Crystal  Space group  Case  Theory  Result
SrCaFeN₂  C2/m, monoclinic  -2.25% strain along the [100] axis, no transverse cell relaxation  r2SCAN meta-GGA  theoretical minimum direct band gap 1.304 eV
Sr₃ScPt₄  P4/mmm, tetragonal  -  DFT (PBEsol)  isotropic shear modulus μ (Hill approximation) 31.16 GPa; polycrystalline Young's modulus (Hill) 82.22 GPa; elastic stiffness c11 111.5 GPa; elastic stiffness c12 55.15 GPa; elastic stiffness c13 55.25 GPa; elastic stiffness c33 129.2 GPa
ilmenite CdSnO₃  R-3, rhombohedral  +1.2% strain applied along the [1-100] axis  r2SCAN+D3(BJ)-ATM  elastic strain energy 1.034 meV per atom; uniaxial stress (+ tensile, − compressive) 2.137 GPa
Co₂Hf₃Si₄  C2/m, monoclinic  -  r2SCAN meta-GGA  atomic volume 15 Å³/atom
C₆H₄BCl₃N₂Se  C2/m, monoclinic  -  rVV10  min. optical phonon freq. at Γ (imag. as negative) 54.01 cm^-1
vacancy-ordered double perovskite Cs₂TeI₆  -  -  r2SCAN meta-GGA  isotropic shear modulus μ (Hill approximation) 5.62 GPa; polycrystalline Young's modulus (Hill) 14.29 GPa; elastic stiffness c11 15.67 GPa; elastic stiffness c12 7.76 GPa; elastic stiffness c44 7.12 GPa
Ti₄CoHg₃  P4/mmm, tetragonal  -  DFT-LDA  electronic DOS in a window of about ±0.2 eV centered on the Fermi energy 1.455 states/eV per atom; largest local spin magnetic moment μ_spin 0.000 Bohr magnetons
PbAs  P-3m1, trigonal  -  optPBE-vdW  theoretical bandgap 0.0 eV